| Formula | System | Functional | Closest-contact distance between adsorbate N and surface Al atoms not bonded to each other [Å] | Largest Δd(C-H) on adsorption [Å] | Largest Δd(C-N) on adsorption [Å] | Largest Δd(N-H) on adsorption [Å] |
|---|---|---|---|---|---|---|
| MeNH2 adsorbed on fluorinated α-Al2O3(0001), with 15.3 bridging F per nm² | adsorbed without dissociation, 0.73/nm² | r2SCAN+rVV10 | 3.04 | -0.008 | 0.001 | 0.001 |